Simulation summary

PBEsol on HSE06 geometries gives a complex of a W substitutional on Hf and a native O interstitial in baddeleyite-type HfO$_{2}$ (charge +1, spin 1/2, about C1 symmetry, nucleus: O with 3 Hf at 2.05 to 2.11 Å, 4.35 Å from the atom with the most spin) (remark: this charge is never the stable one) a ¹⁷O hyperfine coupling (A$_{xx}$ + A$_{yy}$ + A$_{zz}$)/3 of -5.14 MHz, a ¹⁷O anisotropic hfi parameter (A∥ − a)/2 of -4.24 MHz and a site spin magnetisation (Voronoi-cell integration) of 0.026 electrons. HSE06//r2SCAN+rVV10 gives the removal of one surface atom as SiF4(g) on 4H polytype SiC(11$\bar{2}$0), adsorbed F coverage 18.6 nm⁻² on the initially clean surface (periodic surface cell, 1.07 nm² in area) (remark: not checked against measurements; a rebuilt layer, which a real surface needn't reach; an upper bound) a lowest removal energy found among the sites, with any ligands supplied by the surface of 0.57 eV. rev-vdW-DF2//r2SCAN+rVV10 predicts that the reaction H2O(g) → OH* + H* (dissociative adsorption) at the two atoms of one dimer (bare As and bare As) on clean (001) surface of InAs in the β2(2×4) structure (top dimer, 2.96 nm² surface cell) (remark: r2SCAN+rVV10 missed its lab check on barriers; a higher saddle may lie on the way) has an energy of the transition state above the separated reactants of 1.71 eV and an activation energy for the back reaction of 0.63 eV. r2SCAN+rVV10 predicts that the reaction O-Ni(dmamp)* + H2O → O-Ni(OH)* + Hdmamp (co-reactant's ligand exchange; following O-H* + Ni(dmamp)2 → O-Ni(dmamp)* + Hdmamp; the grafted Ni is bonded to one O and one OH of the surface; dmamp = 1-dimethylamino-2-methyl-2-propoxo) on SiO$_{2}$(101) surface (α-cristobalite) bearing 4.9 OH/nm² as single silanols (slab model with a 1.63 nm² lateral cell) (remark: the reference surface isn't in its lowest form; the reference surface relaxed to a lower form) has a d(H–O) at the TS (bond formed) of 1.16 Å, a d(Ni–O) at the TS (bond formed) of 1.90 Å, a d(O–H) at the TS (bond cleaved) of 1.29 Å, a d(Ni–O) at the TS (bond cleaved) of 1.86 Å, a d(Ni–N) at the TS (bond cleaved) of 1.91 Å and a lower-bound estimate of the transition structure's imaginary frequency of 959 cm⁻¹. HISS gives Re on Al's site in α-Al2O3 in R-3c (net spin 1 μB at charge -3 and 0 μB at charge -4) (remark: one charge is never the lowest (negative U); an unsure charge correction; this method missed its lab check) a (-4/-3) charge transition level above the VBM of 7.66 eV and a (-4/-3) charge transition level below the CBM of 1.78 eV. TASK on r2SCAN geometries gives MgZnO$_{2}$ in space group Pmc2₁ with 3.12% Zr substitution on the Mg sublattice, 6.6×10²⁰ cm⁻³ (ordered alloy, neutral dopants in a periodic supercell, undoped r2SCAN lattice parameters, without SOC) (remark: not checked against measurements) a mean energy of the lowest Zr d level in the conduction band above the valence band edge of 5.23 eV, a lowest Zr d level in the CB, bottom relative to E$_{VBM}$ of 5.13 eV, a top of the lowest resonant Zr d band in the CB, measured from the VBM of 5.30 eV, an occupation of the first Zr d level within the conduction band of 0.0 % and a zirconium share of the lowest Zr d band in the conduction band of 76 %. rev-vdW-DF2 predicts that chd adsorbed on Ir(111) precovered with 3.1 acac per nm² (1.61 nm² cell, acac: acetylacetonate, chd: 1,3-cyclohexadiene) (remark: the layer has a lower arrangement that the search missed; the search may have missed a lower arrangement of the layer) has an adsorbate net charge from Bader charge analysis of 0.01 e, an adsorption-induced work function shift Δφ of 0.06 eV and a harmonic ν$_{max}$ of the adsorbate of 3086 cm⁻¹. r²SCAN gives the Cu_Ru + C_i defect complex in hexagonal Ru in No. 194 (supercell of 96 sites, pair distance 4.48 Å, 1 shared host neighbour, C with 6 neighbouring Ru) a nearest C–Ru separation of 1.96 Å. r²SCAN predicts that an O atom (bonded to 3 In and 1 Zn at 1.98 to 2.30 Å) in amorphous In-Ga-Zn-O (In:Ga:Zn = 3:2:1) (no defects, quench #8) (remark: such values missed their lab check; a learned potential made the glass) has a ¹⁷O quadrupolar coupling constant C_Q of -1.11 MHz and an EFG asymmetry parameter η of 0.65. HISS gives C on O's site with added F near the interface of amorphous HfO2 on amorphous In2O3 (2.3 Å into the amorphous In2O3 from interface 1) (remark: one site in one model; one charge is only metastable; the glass itself may hold the carrier; includes a wider rearrangement of the stack; an unsure charge correction; its depth differs with its charge; the same calculation in HSE06 missed its lab check) a trap energy E$_{T}$ − E$_{V}$ for the +5/+3 transition, with respect to the a-In$_{2}$O$_{3}$ valence band of 3.08 eV. HISS gives Na at a substitutional site in diamond (C) (μ$_{tot}$(q = +1) = 2 μB, μ$_{tot}$(q = 0) = 3 μB, q = +1 in a metastable atomic configuration) (remark: may be a broken-symmetry spin state; such values missed their lab check) a vertical emission energy for radiative electron capture at charge state +1 of 3.95 eV, a vertical absorption energy for exciting an electron from the defect at charge 0 to the conduction band of 4.08 eV, a vertical emission energy for radiative capture of a hole by the defect in charge state 0 of 1.94 eV and a vertical photoionization energy for hole emission from charge state +1 of 2.06 eV. r2SCAN+rVV10 gives Pca2₁ HfO$_{2}$ with 6.25% Li on cation sites, compensated by vacancies on 4.69% of O sites (fully relaxed (zero stress), one Hf$_{30}$Li$_{2}$O$_{61}$ SQS realization, single ferroelectric domain, Voigt axes 1 ∥ long lattice vector and 3 ∥ P counted from fluorite) (remark: not checked against measurements) a C44 of 71 GPa, a C55 of 62 GPa and a C66 of 85 GPa. G0W0@ωB97X-D3(BJ)//ωB97X-D3(BJ) predicts that gaseous ZnEt(OMe) (name: ethyl(methoxo)zinc) has a binding energy of the occupied level numbered 1 from the HOMO, degenerate sets counted once of 9.7 eV. HSE predicts that a complex of an In substitutional on Ga and a N vacancy in alpha-GaN (charge +2, spin 1/2, about Cs symmetry, nucleus: Ga with 4 N at 1.94 to 1.95 Å, 3.29 Å from the atom with the most spin, mean of 2 alike) (remark: rough, as it's sensitive to the k-mesh; the isotropic part lacks core polarization) has a ⁶⁹Ga principal hyperfine coupling constant (smallest in magnitude) of 14.9 MHz, an intermediate-magnitude principal value of the ⁶⁹Ga hyperfine tensor of 15.4 MHz and a principal value of A(⁶⁹Ga) with the greatest magnitude of 20.2 MHz. RPBE on r2SCAN geometries gives a recoil event initiated on the boron sublattice of cubic BN in No. 216 (single 97.2 eV recoil along [-1 0.15 0.55] in a 184-atom cell at 0 K, 4-fold N coordination, launched 46° from the vector to a bonded neighbour, initial line of flight passing 0.7 Å from the N atom 2.9 Å ahead) (remark: not checked against measurements) a stored energy of the relaxed damage of 15.28 eV. BEEF-vdW on rev-vdW-DF2 geometries gives an ordered monolayer of the sulfonic acid C12H26O3S (R-SO3H → RSO3* + ½ H2, R = dodecyl) on Ni(111) (clean surface) (remark: this kind of calculation missed its lab check) a surface coverage that minimizes the energy per molecule (out of 3.21, 3.85 and 4.81) of 4.81 molecules/nm².